First-principles data

Cr_Mo–H_ad complex in free-standing monolayer 2H-MoTe2 by r2SCAN+rVV10 + spin-orbit coupling (remark: the same atoms are lower as another defect; such values missed their lab check) → E(-/2-) - E_VBM 1.39 eV, E_CBM - E(-/2-) -0.35 eV, CTL (-1/-2) w.r.t. vacuum -3.56 eV
Al on Mo's site beside a vacancy of S in free-standing monolayer 2H-MoS2 by dielectric-dependent range-separated hybrid r2SCAN (remark: a charge is only barely stable; such values missed their lab check) → E(-/2-) - E_VBM 2.68 eV, E_CBM - E(-/2-) 0.07 eV, CTL (-1/-2) w.r.t. vacuum -3.98 eV
ordered Hf0.5Zr0.5O2 in Pc, monoclinic, point defect Cr_Hf, total spin moment of 3 μB in the -1 charge state and 4 μB in the -2 charge state by DD-r2SCAN → E(-/2-) - E_VBM 4.62 eV, E_CBM - E(-/2-) 1.71 eV
pair of substitutional C atoms on adjacent top and bottom S sites in freestanding monolayer 2H-WS2 by r2SCAN+rVV10 + spin-orbit coupling (remark: such values missed their lab check) → E(0/-) - E_VBM 0.73 eV, E_CBM - E(0/-) 0.98 eV, CTL (0/-1) w.r.t. vacuum -4.99 eV, E(-/2-) - E_VBM 1.82 eV, E_CBM - E(-/2-) -0.11 eV, CTL (-1/-2) w.r.t. vacuum -3.91 eV
wurtzite BeO in P63mc, Li on Be's site, net spin 2 μB at charge +1 and 1 μB at charge 0 by HISS (remark: this method missed its lab check) → E(+/0) - E_VBM 0.59 eV, E_CBM - E(+/0) 10.26 eV
MgO in Fm-3m, Al on Mg's site next to a vacancy of Mg, in its lowest form at each charge by HSE06 (remark: not checked against measurements) → E(+/0) - E_VBM 0.44 eV, pressure coefficient of the (+1/0) charge transition level with respect to the valence band edge -4 meV/GPa, rate of change with pressure of EC − ET for the (+1/0) level 69 meV/GPa
Aurivillius-phase SrBi2Ta2O9 in Cmc21, W on Sr's site by G0W0 from r2SCAN + r2SCAN relaxation energies (remark: spin-orbit coupling matters here, and is left out; less sure for a partly filled d or f shell; the host's gap is unsure; a doubtful quasiparticle; not converged with the cell's size; not checked against measurements) → E(+/0) - E_VBM 3.92 eV
ordered Mg0.5Zn0.5Se in P-4m2, tetragonal, point defect Hf_Mg, ordered alloy by G0W0 from r2SCAN + r2SCAN+rVV10 relaxation energies (remark: spin-orbit coupling matters here, and is left out; less sure for a partly filled d or f shell; the host's gap may be too narrow; not converged with the cell's size; not checked against measurements) → E(2+/+) - E_VBM 2.37 eV, E(+/0) - E_VBM 3.00 eV
cubic Dy2O3, point defect Ca_Dy, at the 8a Wyckoff position with 6 O nearest neighbours, average distance 2.28 Å by HSE06 (remark: the host's gap may be too narrow; not checked against measurements; 4f levels left out) → E(+/-) - E_VBM 0.76 eV, E_CBM - E(+/-) 4.70 eV
zircon-type HfSiO4, point defect Pd_Si by DD-RSH-CAM (remark: less sure for a partly filled d or f shell; the carriers may be the host's own; a charge may not be stable) → E(2+/+) - E_VBM 0.47 eV, E_CBM - E(2+/+) 8.42 eV
baddeleyite-type HfO2, nearest-neighbor Ta_Hf–La_Hf pair, lowest-energy configuration for each charge state by HSE06 (remark: not checked against measurements) → E(0/-) - E_VBM 4.77 eV, pressure coefficient of the (0/-1) charge transition level with respect to the valence band edge 11 meV/GPa, rate of change with pressure of EC − ET for the (0/-1) level -10 meV/GPa
alpha-Al2O3 in R-3c, Y on Al's site next to Zn on Al's site, in its lowest form at each charge by HSEsol (remark: its two charges lie on unlike sites or axes; not checked against measurements) → E(0/-) - E_VBM 1.28 eV, pressure coefficient of the (0/-1) charge transition level with respect to the valence band edge 10 meV/GPa, rate of change with pressure of EC − ET for the (0/-1) level 39 meV/GPa
ordered Mg0.75Cd0.25Te in P-43m, cubic, point defect Mn_Mg, ordered alloy by r2SCAN+rVV10 with HSE06 band edges (remark: not converged with the cell's size; spin-orbit coupling matters here, and is left out; less sure for a partly filled d or f shell; a charge may not be stable; the host's gap may be too narrow; this method missed its lab check) → E(+/0) - E_VBM 0.07 eV, E_CBM - E(+/0) 2.69 eV
ordered Mg0.25Zn0.75Se in P-43m, cubic, point defect Sb_Se, ordered alloy by G0W0 from r2SCAN + r2SCAN relaxation energies (remark: the host's gap may be too narrow; not converged with the cell's size; not checked against measurements) → E(0/-) - E_VBM 1.53 eV
4H-SiC, nearest-neighbor S_C–C_Si pair, lowest-energy configuration for each charge state by DD-r2SCAN (remark: not checked against measurements) → E(+/0) - E_VBM 2.52 eV, pressure coefficient of the (+1/0) charge transition level with respect to the valence band edge -1 meV/GPa, rate of change with pressure of EC − ET for the (+1/0) level 4 meV/GPa
ZnO, point defect As_Zn, total spin moment of 0 μB in the +3 charge state and 1 μB in the +2 charge state by HISS (remark: one charge is never the lowest (negative U); this method missed its lab check) → E(3+/2+) - E_VBM 2.96 eV, E_CBM - E(3+/2+) 0.50 eV